DFT results

Compound  Space group  Case  Functional  Remark  Result
CuO  P42/mmc, tetragonal  -1.6% [100] uniaxial strain  WC  -  D(E) averaged from about 0.2 eV below to about 0.2 eV above EF 0.548 states/eV per atom; mean carrier speed at the Fermi energy 2.995 10⁵ m/s; strain energy Es 1.473 meV per atom; uniaxial stress (tension positive) -2.729 GPa
NbVB2  Amm2  -  r²SCAN+SOC  -  D(E) averaged from about 0.2 eV below to about 0.2 eV above EF 0.278 states/eV per atom; mean carrier speed at the Fermi energy 4.421 10⁵ m/s; Drude plasma energy ħω_p averaged over directions 4.148 eV; orientationally averaged ρλ figure of merit 14.60 10⁻¹⁶ Ω m²
Zn3Mg4O7  I4/mmm, tetragonal  -  AM05  -  electron effective mass m* 0.34 mₑ
BeCd3S4  I-42m  -  r2SCAN meta-GGA  -  lowest q = 0 optical phonon frequency ν_opt (minus sign if imaginary) 62.93 1/cm; mean phonon thermal conductivity κph at a temperature of 300 K 6.807 W/mK; phonon thermal conductivity perpendicular to the c-axis at 300 K 7.098 W/mK; direction-averaged lattice contribution to the thermal conductivity at 300 K with every element isotopically pure 7.058 W/mK
CoNbSi  F-43m, cubic  -  DFT (PBEsol)  without LO-TO splitting  top zone-centre optical mode 341 1/cm
Sc6Sn2O  Fm-3m  -  DFT (PBEsol)  -  formation energy from the elements -1.12 eV per atom
ordered TiPdZnIn0.5Al0.5  P-4m2, tetragonal  -  optB88-vdW  doubtful: it includes the strain energy of another functional's geometry  formation energy from the elements -0.42 eV per atom
MoCs2OI5  I4mm, tetragonal  -  TASK  not the ground state; doubtful  electron effective mass m* 1.79 mₑ
ZrGeO4  I41/a, tetragonal  -1.5% (001) biaxial strain  DFT (PBEsol)  -  strain energy Es 6.963 meV per atom; ⟨σ∥⟩ (tension positive) -7.256 GPa
Cu3AuInSn  P3m1  -  SevenNet-l3i5 (machine-learned potential)  doubtful: the cell is unstable against strain in DFT  C11 107.9 GPa; C12 100.8 GPa; C13 85.08 GPa; C33 115.7 GPa; C44 -57.43 GPa
ordered Mo1.5W0.5N  Pmm2, orthorhombic  +1% [001] uniaxial strain  DFT-LDA  -  D(E) averaged from about 0.2 eV below to about 0.2 eV above EF 0.381 states/eV per atom
ZnSr2O2Cl2  I4/mmm, tetragonal  -  DFT (PBEsol)  -  B0 65 GPa
InHgMoF6  P312, trigonal  -  DFT-LDA  doubtful: it relaxed to a cell whose proportions differ from the given one's by over 8%  calculated band gap Eg 0.00 eV
ordered In0.5GaAl0.5O3  R-3, rhombohedral  +1.5% (0001) biaxial strain  r2SCAN meta-GGA  -  strain perpendicular to the (0001) plane -0.831 %
LuYLi6As4  C2/m, monoclinic  -  HISS  -  calculated band gap Eg 0.92 eV
ZrNi3B  Pm-3m  -  rSCAN  -  calculated band gap Eg 0.00 eV
Al2Cu3Ag2  C2/m, monoclinic  -  MACE-MPA-0 (machine-learned potential)  -  mean atomic volume 14.4 Å3/atom
Cu2ZnSiSSe3  Cm  -  r2SCAN meta-GGA  -  electron effective mass m* 0.15 mₑ
InMn  P6/mmm, hexagonal  -  PBEsol+SOC  -  D(E) averaged from about 0.2 eV below to about 0.2 eV above EF 1.208 states/eV per atom; maximum site-projected spin moment 3.205 Bohr magnetons; maximum absolute site-resolved orbital moment m_orb 0.009 Bohr magnetons
TiZr2NbN4  Pmm2, orthorhombic  -  DFT (PBEsol)  -  B0 287 GPa
L12 CrNi3  Pm-3m  -  HSE06 hybrid DFT  -  magnetic moment 1.31 μ_B/atom
Al2SrS2Se2  Cccm, orthorhombic  -  rev-vdW-DF2  doubtful: it includes the strain energy of another functional's geometry  formation energy from the elements -1.45 eV per atom
C3ClN  P21/m  -  r²SCAN+D3(BJ)  -  mean atomic volume 17.3 Å3/atom
CuCo2Hf  P4/mmm, tetragonal  at the lattice parameters of HfRh2Cu  MACE-MPA-0 (machine-learned potential)  -  lowest q = 0 optical phonon frequency ν_opt (minus sign if imaginary) 114.0 1/cm
Zn2TiSb  P4/mmm, tetragonal  -  DFT-LDA  -  D(E) averaged from about 0.2 eV below to about 0.2 eV above EF 0.697 states/eV per atom
Ni3Au  Pm-3m, cubic  -  DFT (PBEsol)  -  B0 212 GPa
InPt2Ti2Sb  I-42d, tetragonal  -  r²SCAN+rVV10  -  calculated direct gap Eg,dir 0.926 eV
ZnBeGe2As4  I-4, tetragonal  -  revPBE0  -  mean atomic volume 21.5 Å3/atom
CuPdO2  C2/m, monoclinic  -  MACE-MPA-0 (machine-learned potential)  -  VRH shear modulus G 25.45 GPa; Young's modulus (Voigt–Reuss–Hill average) 68.25 GPa; VRH Poisson's ratio 0.341; longitudinal sound speed in the polycrystalline material 4.131 km s⁻¹; transverse elastic wave velocity in the polycrystal 2.030 km s⁻¹; θD from the mean sound velocity 284.5 K
delafossite AlAgO2  R-3m, rhombohedral  -0.75% [1-100] uniaxial strain  mTASK  -  calculated direct gap Eg,dir 3.900 eV
InAg2TlCl6  R-3, rhombohedral  -  DFT-LDA  -  formation energy from the elements -0.94 eV per atom
ordered Mg0.5Zn0.5Sr  P4/mmm, tetragonal  -  DFT (PBEsol)  -  orientationally averaged ρλ figure of merit 17.79 10⁻¹⁶ Ω m²; resistivity–mean free path product in the basal plane 17.12 10⁻¹⁶ Ω m²; ρ × λ parallel to the c axis 19.32 10⁻¹⁶ Ω m²; VRH Poisson's ratio 0.232; longitudinal sound speed in the polycrystalline material 3.601 km s⁻¹; transverse elastic wave velocity in the polycrystal 2.128 km s⁻¹